At the r2SCAN level, decohesion between adjacent (101) planes in BaTiO₃ (P4mm) (tetragonal perovskite structure, cut between atomic planes 0.05 Å apart, with O outermost on both sides) (remark: not checked against measurements; in r2SCAN the structure is unstable, or nearly so, even before it's strained) shows a σ_max of the rigid traction–separation curve of 23.9 GPa and an opening displacement at peak traction of 0.6 Å.
According to harmonic transition-state theory on optB88-vdW//rev-vdW-DF2, the reaction Rh(acac)(cod)* → Rh(CH3C(O)CHC(CH2)O)(cod)* + H* on Rh(111) precovered with 23.5 B per nm² (1.57 nm² cell, acac: acetylacetonate, cod: 1,5-cyclooctadiene) (remark: the same calculation in rev-vdW-DF2 missed its lab check on clean surfaces' barriers; the layer has a lower arrangement that the search missed; the surface itself rearranges; the search may have missed a lower arrangement of the layer; may be too fast, as any rise to the separated fragments isn't counted) has a log10 of the probability of reaction per surface impingement from the gas at 300 °C of 0.0.
At the HSE06 on r²SCAN geometries level, an O atom (bonded to 2 Ga and 1 Zn; 1.81 Å from the defect) at an O vacancy (charge +2; the missing O was bonded to 1 Ga and 2 Zn; nearest metals Ga at 1.9 Å, Zn at 2.6 Å, Zn at 3.0 Å, Ga at 3.0 Å and Zn at 3.6 Å) in amorphous Ga-Zn oxide (Ga:Zn = 1:2) (remark: such values missed their lab check; a learned potential made the glass; the sign means little, as η is near 1) shows a C_Q(¹⁷O) of 5.07 MHz.
At the B2GP-PLYP-D3(BJ)//ωB97X-D3(BJ) level, gaseous Se(tBu)2 (name: bis(tert-butyl)selenium) shows an ionisation energy (vertical) of 7.75 eV.
At the r2SCAN level, P at a vacancy trap on the Si sublattice of TaSi₂ (P6₂22) (P next to 5 Ta and 7 Si) shows a q_Bader(P) of -1.03 e and a P Bader volume of 16.2 Å^3.
According to r2SCAN, a regular Si-Si bond with added N near the interface of SiO2 on Si(001) (model 2) (1.9 Å into the Si from interface 1) (remark: one site in one model; not checked against measurements) has an energy released on binding a free N atom, with the defect in charge state 0 both before and after of 5.76 eV.
At the r²SCAN+rVV10 level, the ligand transfer F* + B(CH3)3 → CH3* + BF(CH3)2, which hands CH3 to a top Al atom (originally bonded to 6 F) on α-AlF₃(01-12), six-coordinated site (1.92 nm² cell) shows an equilibrium length of the newly formed C-Al bond in the optimized product structure of 1.95 Å.
According to DD-PBE0 on HSE06 geometries, B on C's site next to Cl on C's site in 4H-SiC (P63mc) (4H polytype, charge +1, spin 1/2, on the hexagonal site of C and the quasi-cubic site of C, about Cs symmetry, nucleus: Cl with 4 Si at 2.24 to 2.49 Å, part of the defect, 2.49 Å from the atom with the most spin) (remark: the isotropic part lacks core polarization) has an isotropic hyperfine parameter A_iso of chlorine-35 of 52.4 MHz and a ³⁵Cl dipolar hyperfine constant T (A∥ = a_iso + 2T) of 1.34 MHz.
At the r2SCAN level, the H-Ti pair (Hᵢ–Ti_Hf) in HfSiO₄ (I4₁/amd) (charge +1, atom: O with 1 H at 0.99 Å, 1 Si at 1.71 Å, 1 Ti at 2.30 Å and 1 Hf at 2.46 Å, 1.0 Å from the defect) shows a ground-state q_Bader(O) of -1.46 e and a Δq_Bader(O) relative to the pristine bulk of 0.02 e.
According to PW6B95-D3(BJ)//ωB97X-D3(BJ), the product complex of the gas-phase silylation Ru(Me-amd)2(CO)2 + SiH2Cl2 → Ru(Me-amd)(SiHCl2)(CO)2 + HMe-amd (singlet; HMe-amd: N,N'-dimethylacetamidine, Me-amd: N,N'-dimethylacetamidinate) (remark: not checked against measurements) has an enthalpy minus the summed enthalpies of the isolated reactants, all at 298 K of -138.9 kJ mol⁻¹.
At the r2SCAN level, an Ir atom occupying a Zr lattice site in m-ZrO₂ (net spin 1 μB at charge -4 and 0 μB at charge -5) (remark: it has rearranged away from the named sites; one charge is never the lowest (negative U); the host also self-traps holes; such values missed their lab check) shows a photoluminescence linewidth at 0 K for recombination of a valence-band hole with the defect in charge state -5 of 0.46 eV.
At the LAK on r²SCAN geometries level, an O atom (bonded to 2 In and 2 Ga; 3.02 Å from the defect) at interstitial H (charge +1; as a hydroxyl; nearest metals Ga at 2.4 Å, In at 2.6 Å, In at 2.7 Å, In at 3.0 Å and Ga at 3.1 Å) in amorphous In-Ga-O with In:Ga = 1:2 (remark: such values missed their lab check; a learned potential made the glass) shows a C_Q(¹⁷O) of 3.01 MHz.
According to r²SCAN+rVV10, a surface Hf atom (bonded to 6 O, and to I of the adsorbate; 3.1 Å below the adsorbate-free surface's top heavy atom) beside intact adsorbed SiI4 on amorphous HfO₂ surface with OH at an areal density of 6.7 nm⁻² (coverage 0.84 per nm²) (remark: one small patch, and a learned potential made the glass; at best metastable, as a reacted form is lower) has a length of the shortest hafnium–oxygen bond of 2.04 Å, a d_max(Hf–O) of 2.21 Å and a r(Hf_surf–I_ads) of 3.22 Å.
At the r2SCAN level, diffusion of the pair of substitutional Cu and a vacancy on Co sites along the Σ11 (113)[1-10] symmetric tilt grain boundary in fluorite CoSi2 (remark: not checked against measurements; a path might leave an antisite behind; a lower path may exist) shows a migration barrier along [1-10] of 4.53 eV, a migration barrier along [33-2] of 4.53 eV, a minimum migration barrier over directions, relative to the bulk value of 1.71 eV and a migration barrier in the easiest direction minus the bulk's, plus the segregation energy of -0.05 eV.
At the r²SCAN+rVV10 level, the reaction Ga-N-H* + AlMe3 → Ga-N-AlMe2* + CH4 (next cycle's ligand exchange; following N-H* + GaMe3 → N-GaMe2* + CH4 and then N-GaMe2* + NH3 → N-GaMe(NH2)* + CH4 and then N-GaMe(NH2)* + NH3 → N-Ga(NH2)2* + CH4; the grafted Ga is bonded to one N and one NH2 of the surface) on (0001)-oriented beta-Si₃N₄ with surface concentrations of 6.0 NH₂/nm2 and 6.0 NH/nm2 (1.50 nm² cell) (remark: not checked against measurements) shows an energy of adsorption of the unreacted species (exothermic taken as negative) of -1.86 eV, a reaction energy from separated reactants to separated products of -1.30 eV, a ΔE from infinitely separated reactants to infinitely separated products for the best of the sites tested of -2.06 eV, a reaction energy from isolated reactants to adsorbed products (before desorption) of -1.43 eV and a desorption energy of the gaseous byproduct of 0.13 eV.
According to r²SCAN + T-matrix and Boltzmann transport, Ba at a substitutional site in cubic diamond (C) (charge -2, no free-carrier scattering, 1e20 defects/cm³) (remark: this method missed its lab check on dopants that give free carriers) has an average rate of phonon scattering by defects at 4 THz of 97 ns⁻¹, an average rate of phonon scattering by defects at 6 THz of 130 ns⁻¹, an average rate of phonon scattering by defects at 8 THz of 53 ns⁻¹, an average rate of phonon scattering by defects at 12 THz of 69 ns⁻¹, an average rate of phonon scattering by defects at 16 THz of 140 ns⁻¹ and an average rate of phonon scattering by defects at 24 THz of 190 ns⁻¹.